## intermetallic Fe2Pt (Pnma, No. 62), neutral boron interstitial defect (B_i), periodic cell with 24 atoms
HISS results
density of states within about 0.4 eV of the Fermi level: 0.249 states/eV per atom
spin polarisation near the Fermi level: -15.74 %
net spin moment of the cell: 53.32 μB
largest spin moment on one atom: 3.382 μB